hexagonal Nb3GaC2(10-10) surface [P63/mmc]
functional: r²SCAN
energy of oxygen adsorption with the regularized-restored SCAN (r²SCAN) functional: -1.66 eV

rhombohedral Ca3Pd2(10-11) surface [R-3]
functional: r²SCAN
energy of oxygen adsorption with the regularized-restored SCAN (r²SCAN) functional: -2.24 eV
E_ads of CO (r2SCAN): -1.21 eV
atomic oxygen adsorption energy minus CO adsorption energy from the r²SCAN meta-GGA: -1.032 eV

rhombohedral LaThN2(10-14) surface [R-3m]
functional: r²SCAN
energy of oxygen adsorption with the regularized-restored SCAN (r²SCAN) functional: -1.583 eV

trigonal Nb3W2Mo4 [P-3m1]
functional: r²SCAN
remark: −2.30 eV and −2.34 eV on other faces
energy of oxygen adsorption with the regularized-restored SCAN (r²SCAN) functional: -1.51 eV

MnP-type CoAs(011) surface
functional: r²SCAN
energy of oxygen adsorption with the regularized-restored SCAN (r²SCAN) functional: 1.10 eV
energy of carbon adsorption with the regularized-restored SCAN (r²SCAN) functional: 3.25 eV
r2SCAN adsorption energy of C relative to that of O: 2.15 eV

AlB2-type ZrB2 [P6/mmm], (10-11) surface
functional: r²SCAN
energy of oxygen adsorption with the regularized-restored SCAN (r²SCAN) functional: -2.539 eV

tetragonal Fe2BeSi(100) surface [I4/mmm]
functional: r²SCAN
energy of oxygen adsorption with the regularized-restored SCAN (r²SCAN) functional: -1.27 eV
energy of nitrogen adsorption with the regularized-restored SCAN (r²SCAN) functional: -0.75 eV
r2SCAN adsorption energy of N relative to that of O: 0.515 eV

Mn17Fe12 [I-43m], (110) surface
functional: r²SCAN
energy of oxygen adsorption with the regularized-restored SCAN (r²SCAN) functional: -1.40 eV
energy of carbon adsorption with the regularized-restored SCAN (r²SCAN) functional: 1.80 eV
r2SCAN adsorption energy of C relative to that of O: 3.19 eV

HoTiGe [P4/nmm], (001) surface, slab: large
functional: r²SCAN
energy of oxygen adsorption with the regularized-restored SCAN (r²SCAN) functional: -1.608 eV

cubic Fe2VSi(110) surface [Fm-3m]
functional: r²SCAN
energy of oxygen adsorption with the regularized-restored SCAN (r²SCAN) functional: -1.51 eV
energy of nitrogen adsorption with the regularized-restored SCAN (r²SCAN) functional: -1.30 eV
r2SCAN adsorption energy of N relative to that of O: 0.21 eV

tetragonal Fe7Al(100) surface [I4/mmm], slab: large
functional: r²SCAN
energy of oxygen adsorption with the regularized-restored SCAN (r²SCAN) functional: -1.241 eV

orthorhombic ZrFeIr(001) surface [Imma]
functional: r²SCAN
energy of oxygen adsorption with the regularized-restored SCAN (r²SCAN) functional: -2.37 eV
energy of nitrogen adsorption with the regularized-restored SCAN (r²SCAN) functional: -1.83 eV
r2SCAN adsorption energy of N relative to that of O: 0.546 eV

B2 YIn(110) surface
functional: r²SCAN
energy of oxygen adsorption with the regularized-restored SCAN (r²SCAN) functional: -2.637 eV

triclinic Ni3Pt2(01-1) surface [P-1]
functional: r²SCAN
energy of oxygen adsorption with the regularized-restored SCAN (r²SCAN) functional: 0.091 eV

orthorhombic Ag2SiTe2Se(010) surface [Imm2], slab: large
functional: r²SCAN
energy of oxygen adsorption with the regularized-restored SCAN (r²SCAN) functional: 0.204 eV

tetragonal AgAl8(301) surface [I4/mmm]
functional: r²SCAN
energy of oxygen adsorption with the regularized-restored SCAN (r²SCAN) functional: -2.209 eV

tetragonal Ta2WB2(201) surface [P4/mbm], slab: large
functional: r²SCAN
energy of oxygen adsorption with the regularized-restored SCAN (r²SCAN) functional: -2.388 eV

tetragonal Cr3B2(201) surface [P4/mbm], slab: large
functional: r²SCAN
energy of oxygen adsorption with the regularized-restored SCAN (r²SCAN) functional: -1.58 eV

tetragonal FeCo5Ga2(100) surface [I4/mmm]
functional: r²SCAN
energy of oxygen adsorption with the regularized-restored SCAN (r²SCAN) functional: -0.373 eV

monoclinic CuSn2Sb3 [Cc]
functional: r²SCAN
energy of oxygen adsorption with the regularized-restored SCAN (r²SCAN) functional: 0.354 eV
E_ads of OOH (r2SCAN): 3.19 eV
atomic oxygen adsorption energy minus OOH adsorption energy from the r²SCAN meta-GGA: -2.84 eV

cubic ScNi2Al(110) surface [Fm-3m]
functional: r²SCAN
energy of oxygen adsorption with the regularized-restored SCAN (r²SCAN) functional: -1.96 eV
energy of carbon adsorption with the regularized-restored SCAN (r²SCAN) functional: 1.41 eV
r2SCAN adsorption energy of C relative to that of O: 3.37 eV

cubic TiTa2Mo(110) surface [F-43m], slab: large
functional: r²SCAN
energy of oxygen adsorption with the regularized-restored SCAN (r²SCAN) functional: -2.924 eV

cubic YB12(110) surface [Fm-3m]
functional: r²SCAN
energy of oxygen adsorption with the regularized-restored SCAN (r²SCAN) functional: -2.458 eV

tetragonal Pt5ZnP(001) surface [P4/mmm]
functional: r²SCAN
energy of oxygen adsorption with the regularized-restored SCAN (r²SCAN) functional: 0.048 eV
E_ads of OOH (r2SCAN): 3.02 eV
atomic oxygen adsorption energy minus OOH adsorption energy from the r²SCAN meta-GGA: -2.97 eV

tetragonal Zr5BN4 [I4/m], slab: large
functional: r²SCAN
energy of oxygen adsorption with the regularized-restored SCAN (r²SCAN) functional: -1.594 eV

monoclinic Ba2Ir2Sn(11-1) surface [C2/c]
functional: r²SCAN
energy of oxygen adsorption with the regularized-restored SCAN (r²SCAN) functional: -1.03 eV
energy of carbon adsorption with the regularized-restored SCAN (r²SCAN) functional: 1.68 eV
r2SCAN adsorption energy of C relative to that of O: 2.71 eV

hexagonal Er2Rh9B6(10-10) surface [P6/mmm]
functional: r²SCAN
energy of oxygen adsorption with the regularized-restored SCAN (r²SCAN) functional: -2.25 eV
energy of carbon adsorption with the regularized-restored SCAN (r²SCAN) functional: 1.38 eV
r2SCAN adsorption energy of C relative to that of O: 3.631 eV

tetragonal CaScSb(001) surface [I4/mmm], slab: large
functional: r²SCAN
energy of oxygen adsorption with the regularized-restored SCAN (r²SCAN) functional: -0.49 eV

monoclinic Mn2Pd5Au5(31-3) surface [C2/m], slab: large
functional: r²SCAN
energy of oxygen adsorption with the regularized-restored SCAN (r²SCAN) functional: 1.22 eV

tetragonal Nb5Ni4P4 [I4/m]
functional: r²SCAN
remark: −2.42 eV and −2.06 eV on other faces
energy of oxygen adsorption with the regularized-restored SCAN (r²SCAN) functional: -2.39 eV

trigonal HfTaN(01-11) surface [P3m1]
functional: r²SCAN
energy of oxygen adsorption with the regularized-restored SCAN (r²SCAN) functional: -3.491 eV

orthorhombic Mo5B6(131) surface [Cmmm]
functional: r²SCAN
energy of oxygen adsorption with the regularized-restored SCAN (r²SCAN) functional: -1.03 eV
energy of nitrogen adsorption with the regularized-restored SCAN (r²SCAN) functional: -1.15 eV
r2SCAN adsorption energy of N relative to that of O: -0.118 eV